wurtzite GaAs by DFT (PBEsol) => G_Hill 41.01 GPa, Young's modulus E in the Hill approximation 103.1 GPa, stiffness matrix element C11 131.2 GPa, stiffness matrix element C12 47.18 GPa, stiffness matrix element C13 31.95 GPa, stiffness matrix element C33 152.3 GPa; vs lab value: GaAs (F-43m): shear modulus = 46.6 GPa, Young's modulus = 117 GPa
ordered WGe0.25Si1.75 (space group No. 44) by MS2 (remark: doubtful: it includes the strain energy of another functional's geometry) => formation enthalpy -0.17 eV atom⁻¹
Zn2Hg2Se2TeS (space group No. 156), 1 + 1 superlattice by Stillinger-Weber (force field) => V/N 25.8 Å³ per atom
Zn2HgCdS2Se2 (space group No. 156), 2 + 2 superlattice by DFT (PBEsol) => V/N 23.7 Å³ per atom
NiClBr, sheet, two layers, turned 180°, Cl over Cl by DFT-LDA => magnetic moment per atom 0.67 μB/atom
NiMnIn2 (space group No. 123) by PET-OMat-S (machine-learned potential) => bulk modulus 75 GPa
PbSiGe2 (space group R3m) by PBE+D3(BJ) (remark: doubtful: it includes the strain energy of another functional's geometry) => formation enthalpy 0.25 eV atom⁻¹
Th2SiGeTe2 (space group P4/mmm), 1 + 1 superlattice by SevenNet-0 (machine-learned potential) => G_Hill 28.95 GPa, Young's modulus E in the Hill approximation 76.68 GPa, νH 0.324, longitudinal acoustic velocity (polycrystalline average) 3.647 km/s, polycrystalline transverse sound velocity 1.859 km/s, Debye temperature ΘD from the average sound velocity 206.5 K